Simulation summary

MgCdCl2 (space group C2/m) / rVV10 / minimum distance from Cd to any other atom 3.605 Å